First-principles data

Crystal  System  Functional  Remark  Result
clean Mo(110)  reaction [C6H5N]H* + SiH2(NEt2)2 → [C6H5N]SiH2(NEt2)* + HNEt2 (SiH2(NEt2)2 = bis(diethylamino)silane) at a full inhibitor layer of aniline (bound by aniline → C6H6N* + ½ H2; 2.6 per nm²), 1.54 nm² supercell  r2SCAN+rVV10  not checked against measurements  reaction energy from the separated reactants to the adsorbed products -0.28 eV; ΔE, separated reactants → separated products 0.01 eV
amorphous SiO2 with 4.1 OH/nm²  reaction O-H* + Hf(NMe2)4 → O-Hf(NMe2)3* + HNMe2 (Hf(NMe2)4 = tetrakis(dimethylamido)hafnium) at a full inhibitor layer of acetic acid (bound by AcOH + OH* → C2H3O2* + H2O; 3.4 per nm²), less one molecule per cell,, 1.45 nm² supercell  ωB97M-V//r2SCAN+rVV10  not checked against measurements; one patch of a glass that a learned potential made; the slab has a lower form  reaction energy from the separated reactants to the adsorbed products -2.57 eV; ΔE, separated reactants → separated products -1.48 eV
F-transfer step from adsorbed SiF4 to the Ru(0001) surface, SiF4* → SiF3* + F*  -  r2SCAN+rVV10//rev-vdW-DF2  not checked against measurements  reaction energy E_rxn, non-interacting separate adsorbates -0.14 eV
clean W(110)  reaction Hf(MeCp)2Me(OMe) → Hf(MeCp)2(OMe)* + Me* (Hf(MeCp)2Me(OMe) = methoxo(methyl)bis(methylcyclopentadienyl)hafnium) at a full inhibitor layer of 3-hexyne (bound by hexyne → C6H9* + ½ H2; 3.4 per nm²), less one molecule per cell,, 1.48 nm² supercell  r2SCAN+rVV10  not checked against measurements  reaction energy from the separated reactants to the adsorbed products 0.54 eV
amorphous Si3N4 with 4.3 NH2 and 4.3 NH per nm²  reaction MeSH → SMe* + H* (by S-H scission, opening one of the surface's Si-N bonds; MeSH = methanethiol), 1.16 nm² cell  HSE06-D3(BJ)//r2SCAN+rVV10  not checked against measurements; its edge-sharing tetrahedra may be unusually reactive; one patch of a glass that a learned potential made; the slab has a lower form  reaction energy from the separated reactants to the adsorbed products -0.56 eV